Simulation summary

Formula  Symmetry  Case  Functional  Remark  Result
ordered Cd₀.₆Hg₀.₄Te  Cm, no. 8  As_Te (site 2 of 5), 1 in every 15 substituted  AM05  -  calculated largest energy gap near the Fermi level 0.230 eV; calculated gap between the highest occupied and lowest unoccupied levels 0.000 eV
TiTa2NbMo4  R-3m  neutral Nb vacancy, 32-atom cell, from the pure elements  PET-OMAD-S (machine-learned potential)  -  formation energy E_f 4.26 eV
ZnAl2O4 spinel  Fd-3m  Ga substituting for Al, 1 in 16  HSE06 hybrid DFT  -  calculated largest energy gap near the Fermi level 5.854 eV; calculated gap between the highest occupied and lowest unoccupied levels 5.854 eV
LaZnGe₂  Cmcm, no. 63  -  r2SCAN meta-GGA  -  DOS within ~0.2 eV of EF 0.315 states/eV per atom
Hf₂ZrSnSe₈  P3m1, no. 156  Bi_Sn, 1 in every 4 substituted  HSE06+D3(BJ)  doubtful: it includes the strain energy of another functional's geometry  substitution energy E_sub 1.28 eV
Sr₂LuWO₆  C2/m, no. 12  neutral V_Sr, 30 atoms per supercell  r2SCAN meta-GGA  -  mean outward relaxation of the nearest neighbours around the defect 0.223 Å; maximum host-atom displacement 0.267 Å
perovskite CsCaH₃  -  neutral Liᵢ, 40 atoms per supercell  r2SCAN meta-GGA  -  calculated largest energy gap near the Fermi level 3.559 eV; calculated gap between the highest occupied and lowest unoccupied levels 0.000 eV
WPd4Au  Pmmm  (110) surface, 6.8 Å film  EAM (force field)  -  surface energy γ 1.48 J/m2